First-principles data

Formula & Space group & Case & Theory & Remark & Result \\
\hline
LaRhAl11 & P-1 & neutral La-on-Al antisite (next to 12 Al, 1 La and 1 Rh), 26-atom cell, from the pure elements & r2SCAN meta-GGA & - & defect formation enthalpy ΔH$_f$ 0.57 eV \\
K2HfHF5 & Amm2 & - & HSE06 hybrid DFT & - & theoretical energy band gap 6.63 eV \\
Mo$_2$Te$_2$SeS & - & free-standing 2D crystal & HSE06 hybrid DFT & doubtful & electron affinity 3.72 eV \\
PbAgBr$_3$ & Pm & neutral vacant lead site (VPb), vs. pure elements, 35 atoms/cell & r2SCAN+rVV10 & doubtful: it includes the strain energy of another functional's geometry & defect formation enthalpy ΔH$_f$ 3.70 eV \\